compound & symmetry & case & theory & remark & result \\
\hline
zinc telluride (ZnTe) & F-43m, cubic & point defect $\mathrm{Rh_{Zn}}$, with the pure elements as reservoirs & r²SCAN+rVV10 with HSE06 band edges & not checked against measurements & formation energy with Fermi level in mid gap 1.99 eV; most stable charge with Fermi level in mid gap 0.00 e \\
rutile GeO2 & P42/mnm & Ni on Ge's site, charge -1, spin 1/2, about D2h symmetry, nucleus: Ge with 6 O at 1.81 to 1.92 Å, 3.43 Å from the atom with the most spin, mean of 4 alike & HSE06 & the isotropic part lacks core polarization & isotropic ⁷³Ge hyperfine coupling a -3.30 MHz; axial ⁷³Ge hyperfine coupling b (A∥ = a + 2b) -0.26 MHz \\
formation of Sc(OH)$_{2}$(NH$_{2}$)(H$_{2}$O) and ScF$_{2}$(OH)(H$_{2}$O) from HF and Sc(OH)$_{2}$(NHScF(OH)(H$_{2}$O))(H$_{2}$O) in aqueous solution & - & undissociated molecules at 1 mol/L in pure water, no explicit solvent & DLPNO-CCSD(T)/CBS//B3LYP-D4 plus ωB97M-V/SMD solvation & checked against only a few measurements; the continuum hydrates HF too weakly & Gibbs energy of reaction at 25 °C -114.5 kJ/mol \\
α-Al$_{2}$O$_{3}$ & R-3c, rhombohedral & ($\mathrm{Ca_{Al}}$–$\mathrm{La_{Al}}$) defect complex, charge -1 & r2SCAN & such values missed their lab check & initial-state O 1s binding-energy shift from the perfect crystal (one atom 3.0 Å from the defect's centre, the lower in value of 2 sorts there) -1.20 eV; initial-state O 1s binding-energy shift from the perfect crystal (one atom 3.0 Å from the defect's centre, the higher in value of 2 sorts there) -0.87 eV; initial-state O 1s binding-energy shift from the perfect crystal (one atom 3.4 Å from the defect's centre, the lower in value of 2 sorts there) -0.68 eV; initial-state O 1s binding-energy shift from the perfect crystal (one atom 3.4 Å from the defect's centre, the higher in value of 2 sorts there) -0.01 eV; initial-state O 1s binding-energy shift from the perfect crystal (one atom 3.6 Å from the defect's centre, the lower in value of 2 sorts there) -1.14 eV; initial-state O 1s binding-energy shift from the perfect crystal (one atom 3.6 Å from the defect's centre, the higher in value of 2 sorts there) -0.76 eV \\
amorphous In-Ga-Zn oxide (In:Ga:Zn = 1:3:2) & - & hydroxyl's O at interstitial H (charge +1) & r2SCAN & such values missed their lab check; a learned potential made the glass; some sites include a lasting rearrangement of the glass & size of the quadrupole coupling C_Q of ¹⁷O (mean over 35 sites) 5.76 MHz; size of the quadrupole coupling C_Q of ¹⁷O (lowest of 35 sites) 2.77 MHz; size of the quadrupole coupling C_Q of ¹⁷O (highest of 35 sites) 8.57 MHz; scatter (1σ) of the size of the quadrupole coupling C_Q of ¹⁷O (over 35 sites) 1.25 MHz; size of the quadrupole coupling C_Q of ¹⁷O (mean over the 3 sites where it's bonded to 2 Ga) 6.63 MHz; size of the quadrupole coupling C_Q of ¹⁷O (mean over the 5 sites where it's bonded to 1 Ga and 1 Zn) 6.55 MHz \\
the reaction Ir(hfac)(CO)2* → Ir(hfac)(CO)* + CO* on Ir(211) precovered with 7.7 CO per nm² & - & 1.82 nm² cell, hfac: hexafluoroacetylacetonate & harmonic transition-state theory on optB88-vdW//rev-vdW-DF2 & the same calculation in rev-vdW-DF2 missed its lab check on clean surfaces' barriers; may be too fast, as any rise to the separated fragments isn't counted & log10 of the reaction probability per collision from the gas (300 °C, if the layer doesn't block it) 0.0 \\
(110)-oriented silicon with hydrogen surface termination outside the reaction site & - & band of the Si-Si stretch of SiH3 bonded to Si (mixed with the Ge-Si stretch of SiH2 bonded to Ge and Si; one mode per cell) at the reacting site after the step Si2H6(g) → Si2H5* + H* (at two bonded surface atoms (bare Si and bare Ge)), 1.3 nm² cell & r²SCAN+rVV10 & the product may have lower forms & harmonic wavenumber 451 cm-1 \\
interstitial H near the Al$_{2}$O$_{3}$/In-terminated InP(001) interface & - & 0.3 Å into the InP from interface 2, the lower cation-terminated (001) face of InP against Al2O3, bonded to 1 O at charge +1, bonded to 1 O at charge -1 & HISS & one site in one model; shallow levels aren't counted; includes a wider rearrangement of the stack & stable charge across the gap of InP 1 e \\
aqueous oxidation of the Si-H bond of Si(CH3)3-H (a cluster model of hydrogen-rich SiC or SiCO) by HO2⁻ & - & 3 further explicit waters, etchant at 1 mol/L, multistep oxidation & ωB97M-V/C-PCM//B3LYP-D4 & this method missed its lab check & Gibbs energy of the product complex relative to the separated reactants (25 °C) -425.6 kJ/mol \\
monoclinic ZrO$_{2}$ & P2$_{1}$/c, monoclinic & ($\mathrm{Cl_{O}}$–$\mathrm{Ta_{Zr}}$) defect complex, charge -2, on the O site with 3 Zr at 2.05 to 2.16 Å, atom: Ta with 5 O at 2.02 to 2.22 Å, 1 Cl at 2.46 Å and 1 Zr at 2.71 Å, part of the defect & r2SCAN & - & Bader charge of Ta (ground state) 1.77 e \\
4H-SiC & P6$_{3}$mc, hexagonal & F dopant on a C site next to a vanadium dopant on a Si site, 4H polytype, charge +2, spin 1, on the hexagonal site of C and the quasi-cubic site of Si, about C1 symmetry, nucleus: Si with 4 C at 1.86 to 1.89 Å, 3.09 Å from the atom with the most spin & PBEsol on HSE06 geometries & - & net spin on the atom (in its Voronoi cell) 0.011 electrons \\
N_O near the a-SiO$_{2}$/a-InGaZnO$_{4}$ interface & - & 6.5 Å into the amorphous InGaZnO4 from interface 1 & r2SCAN & one site in one model; the glass itself may hold the carrier; includes a wider rearrangement of the stack; a lower state of another sort isn't counted; an unsure charge correction; the same calculation in HSE06 missed its lab check & transition level above valence band of amorphous InGaZnO4 (+5/+4) 0.82 eV \\
breaking of the Si-Ge bond of Si(OSiH$_{3}$)$_{2}$(GeH$_{3}$)-GeH$_{3}$ by the F⁻ anion in aqueous solution, a cluster model of SiGe below its native oxide & - & 3 further explicit waters, etchant at 1 mol/L, associative path & ωB97M-V/SMD//B3LYP-D4 & this method missed its lab check & Gibbs energy of the first transition state relative to the separated reactants (Si-F forms, 25 °C) 31.5 kJ/mol \\
Si-Si bond cleavage in Si(SiH$_{3}$)$_{2}$(OH)-SiH$_{3}$ (a cluster model of silicon) by OH⁻ in aqueous solution & - & no further explicit waters, etchant at 1 mol/L, associative path & r²SCAN-D4/SMD//B3LYP-D4 & this method missed its lab check; with so few waters the separated reactants lie too high, so the etchant seems too reactive & Gibbs energy of the reactant complex relative to the separated reactants (25 °C) -65.6 kJ/mol; Gibbs energy of the first transition state relative to the separated reactants (Si-O forms and H transfer, 25 °C) 0.1 kJ/mol; Gibbs energy of the first intermediate relative to the separated reactants (adduct, 25 °C) -47.3 kJ/mol; Gibbs energy of the second transition state relative to the separated reactants (Si-Si breaks, 25 °C) -34.8 kJ/mol; Gibbs energy of the second intermediate relative to the separated reactants (with the bond broken and a new group on the center, 25 °C) -53.2 kJ/mol; Gibbs energy of the third transition state relative to the separated reactants (H transfer, 25 °C) -56.6 kJ/mol \\
Si-O bond breaking by H$_{3}$PO$_{4}$(aq) in SiO$_{2}$ modeled as a SiF$_{3}$-OSi(OH)$_{3}$ cluster & - & 1 further explicit water, etchant at 1 mol/L, associative path & PBE0-D3(BJ)/SMD//B3LYP-D4 & this method missed its lab check & Gibbs energy barrier at 25 °C (largest rise from the reactants or any minimum reached first) 45.8 kJ/mol; log10 of the Eyring rate per bond in s⁻¹ (25 °C, 1 mol/L of etchant) 4.8 \\
MoC & P-6m2 & Fe on Mo's site & PBEsol on r²SCAN geometries & - & magnetic moment of Fe 0 μB \\
amorphous In-Ga-Zn-O (In:Ga:Zn = 4:1:1) & - & O atom (neighbours Zn at 1.96 Å (which has 5 O), In at 2.04 Å (5 O), In at 2.06 Å (6 O); 3.15 Å from the defect) at an O vacancy holding one H (charge -1; as H on metal; the missing O was bonded to 3 In; nearest metals In at 1.4 Å, In at 2.2 Å, In at 2.6 Å, In at 3.6 Å and Ga at 3.8 Å) & HSE06 on r²SCAN geometries & such values missed their lab check; a learned potential made the glass; metals trap two of the electrons, and in HSE06 such forms are almost never as stable as charge +1; includes a lasting rearrangement of the glass & quadrupole coupling C_Q of ¹⁷O 5.70 MHz; field-gradient asymmetry η 0.28 \\
SiF$_{3}$-N(SiH$_{3}$)$_{2}$ + HF reaction in water (Si–N bond breaking, silicon nitride cluster model) & - & 6 further explicit waters, etchant at 1 mol/L, associative path & ωB97M-V/SMD//B3LYP-D4 & this method missed its lab check; the change with temperature is unreliable; ωB97M-V's Si-N barriers are far below those from measured etch rates & Gibbs energy barrier at 80 °C (largest rise from the reactants or any minimum reached first) 38.9 kJ/mol; log10 of the Eyring rate per bond in s⁻¹ (80 °C, 1 mol/L of etchant) 7.1 \\
cubic BN (F-43m) with Si on 6.25% of the B sites (5.3×10²¹ cm⁻³) & - & periodic array of neutral dopants, at the undoped r2SCAN lattice, no spin-orbit coupling & HSE06 on r²SCAN geometries & not checked against measurements & Fermi level above the conduction band edge (undoped host with as many electrons in jellium) 1.209 eV \\
AlN(10-10) with Al-OH and N-H surface groups, one on each top Al and N atom & - & reaction O-H* + InMe3 → O-InMe2* + CH4 (first ligand exchange), 0.93 nm² cell & transition-state theory on HSE06-D3(BJ)//r²SCAN+rVV10 & r2SCAN+rVV10 missed its lab check on barriers & log10 of the rate constant of crossing the barrier in s⁻¹ (from the adsorbed state, 400 °C) 8.7 \\
3C-GaP & - & ($\mathrm{Si_{Ga}}$–$\mathrm{Te_{P}}$) defect complex, charge +1, spin 1/2, about C3v symmetry, nucleus: Ga with 4 P at 2.36 to 2.37 Å, 7.74 Å from the atom with the most spin, mean of 6 alike & HSE06 & this charge is never the stable one & net spin on the atom (in its Voronoi cell) 0.003 electrons; net s spin on the atom (in its PAW sphere) 0.001 electrons; net p spin on the atom (in its PAW sphere) 0.001 electrons \\
diamond-cubic Ge & Fd-3m, cubic & ($\mathrm{C_{Ge}}$–$\mathrm{Va_{Ge}}$) defect complex, at the measured lattice, charge -3, spin 1/2, about Cs symmetry, nucleus: Ge with 4 Ge at 2.45 to 2.46 Å, 5.81 Å from the atom with the most spin & DD-PBE0 on HSE06 geometries & - & net spin on the atom (in its Voronoi cell) 0.011 electrons \\
(2×1) Si$_{0.5}$Ge$_{0.5}$(100) with one chlorine atom chemisorbed on each atom of the surface dimers & - & etch step (*Si)SiCl3 + HCl(g) → *SiH + SiCl4(g) (HCl breaking the last Si-Si back bond; once the site has reacted with 2 HCl), at the Si that starts bonded to Cl at 2.04, Cl at 2.04, Cl at 2.04 and Si at 2.38 Å, whose 2.38 Å bond breaks, 1.22 nm² cell & r²SCAN+rVV10 & includes the strain of a crowded layer; may include the relief of strain in an etched pit; one random arrangement of the alloy & length of the new Si-H bond in the product 1.48 Å \\
adsorbate-free Rh(111) surface & - & ordered monolayer of the phosphonic acid C4H11O3P (R-PO(OH)2 → RPO3* + H2, R = butyl), 4.6 molecules per nm², 2 per cell & rev-vdW-DF2 & - & number of gauche bonds in the tails 0 per cell; mean number of bonds to the surface 3 per molecule; mean bond length from the molecule's O to the surface's Rh 2.03 Å \\